Simulation summary

## diamond cubic Si (Fd-3m), Sb_Si–B_Si complex, charge 0, C3v symmetry, local vibrational mode: the highest of 2, 2-fold degenerate
RPBE at r2SCAN's lattice results
harmonic vibrational frequency (64-site supercell, single k-point): 643 1/cm

## F on O's site in amorphous InGaZnO4 (cooled at 270 K/ps), at an O site originally bonded to Ga at 1.83 Å, Zn at 2.02 Å, In at 2.14 Å, In at 2.21 Å
r²SCAN results
remark: a learned potential made the glass; not checked against measurements; one site in one model; in a larger cell the conduction band may take its electrons; includes a lasting rearrangement of the glass
(-1/+1) charge transition level below the CBM: -0.80 eV

## *CH3NH → *CH2NH + *H on Al3Ti(110) (Al-terminated)
rev-vdW-DF2 results
C–H distance in the transition state, breaking bond: 1.61 angstrom
magnitude of the imaginary frequency at the transition state in the rigid-slab approximation: 987 1/cm
Bader charge on the adsorbate in the transition state (net): -1.80 e
ZPE difference between transition state and initial state: -0.19 eV

## B-Ta2O5, point defect H_O, occupying 8f with 2 Ta neighbours at an average 1.92 Å
DD-RSH-CAM results
remark: a further charge may be stable; this method missed its lab check
maximum stable charge state: 1 e
lowest stable charge state: 0.00 e

## In(OH)2(H2O)-AsH2 (InAs cluster model) + H2O at TS1 of aqueous In-As bond cleavage, 3 further explicit waters, in pure water, hydrolysis; at this point: H transfer
B3LYP-D4/C-PCM results
In(central)–As(leaving) bond length: 2.600 angstrom
unsigned wavenumber of the imaginary mode: 992 1/cm

## α-quartz SiO2(0001) with 9.7 F per nm², band of the Si-F stretch of F bonded to Si (the higher in wavenumber of 2 such; one mode per cell), computational cell 1.4 nm² in area
rev-vdW-DF2 results
remark: such values missed their lab check in r2SCAN+rVV10
ν̃_harm: 964 1/cm

## hafnon (HfSiO4), point defect V_Hf, charge -2, atom: O with 1 O at 1.49 Å, 1 Si at 1.71 Å and 1 Hf at 2.35 Å, 2.3 Å from the defect
r2SCAN ΔSCF results
remark: such values missed their lab check
initial-state contribution to the O 1s core-level shift relative to the perfect crystal: 2.05 eV

## Co_Al at the Σ5 (310)[001] STGB of CsCl-type RuAl, preferred segregation site, areal solute density 1/0.84 nm⁻²
r²SCAN results
nearest Al neighbour distance from the Co solute: 2.44 angstrom
nearest Ru neighbour distance from the Co solute: 2.52 angstrom
Q_Bader(Co solute): -0.03 e
μ_Hirshfeld(Co solute): 2.03 μB
Co solute Voronoi volume: 15.0 Å^3